Calculated properties

At the r2SCAN+rVV10 level, MoNi2 (Fd-3m) shows a DOS within ~0.2 eV of E_F of 1.125 states/eV per atom.
According to r2SCAN+SOC, orthorhombic Ta2NbRuN4 (#25) has a mean atomic volume of 11 Å³/atom.
At the GGA-PBEsol level, GaAlB2N4 (Pm) shows a compression modulus of 265 GPa.
According to PET-MAD-S 1.6 (machine-learned potential), tetragonal Au4Ag2ZnCd (#139) (uniaxial [110] strain of +2%) has a strain energy E_s of 0.712 meV per atom and a σ (uniaxial, tension positive) of 0.583 GPa.
According to r2SCAN-L, trigonal MgCdSnS3 (#156) ((11-20) in-plane biaxial strain of +1%) has a strain energy E_s of 1.260 meV per atom and a mean in-plane normal stress in the tension-positive convention of 1.180 GPa.
At the r2SCAN meta-GGA level, rhombohedral PbGeSeTe (#160) shows a lowest ω_opt(Γ) (< 0 if imaginary) of 48.22 cm-1 and a κ_lat ⊥ c at room temperature of 1.192 W/m-K.
At the PET-OMat-S+D3(BJ) (machine-learned potential) level, rhombohedral InAl6Sb7 (#160) shows a lowest ω_opt(Γ) (< 0 if imaginary) of 24.67 cm-1.
According to PET-MAD-S 1.6 (machine-learned potential), monoclinic Mg2Cd2Hg2Te3S3 (#5) has a Hill-averaged shear modulus G_H of 15.43 GPa, a polycrystalline Young's modulus (Hill) of 41.57 GPa, a maximum zone-centre vibrational frequency of the computational cell of 335.5 cm-1, a mixing energy relative to MgCdHgS3 and MgCdHgTe3 in the Imm2 structure of 26.81 meV per atom, a ν_VRH of 0.347 and a longitudinal sound velocity v_l (polycrystalline) of 3.482 km s⁻¹.
According to LAK, hexagonal TiAs (#187) has a mean atomic volume of 18 Å³/atom.
At the r2SCAN+D3(BJ) level, monoclinic ClF (#14) (at p = 4.5 GPa) (remark: without LO-TO splitting) shows a highest Γ-point phonon frequency of 687 cm-1.
According to GGA-PBEsol, YLaIrZn (F-43m) has a mean atomic volume of 22 Å³/atom.
At the GGA-PBEsol level, rhombohedral HgZn4S4Te (#160) (remark: doubtful) shows a lattice thermal conductivity at room temperature, averaged over x, y and z of 3.232 W/m-K, a κ_lat ⊥ c at room temperature of 4.251 W/m-K, a κ_L,c(300 K) of 1.195 W/m-K and a directionally averaged lattice thermal conductivity at room temperature without isotope scattering of 3.330 W/m-K.
According to HSE06 hybrid DFT, hexagonal Ti3Pb (#194) has a ΔE_f of -0.1 eV per atom.
At the GGA-PBEsol level, tetragonal Hf3Au2 (#139) (remark: without LO-TO splitting) shows a highest Γ-point phonon frequency of 151 cm-1.
At the MACE-MPA-0 (machine-learned potential) level, Sr2ScAlO6 (Fm-3m) shows a mean atomic volume of 13 Å³/atom.
According to r2SCAN meta-GGA, rhombohedral LaScO3 (#161) has a compression modulus of 134 GPa.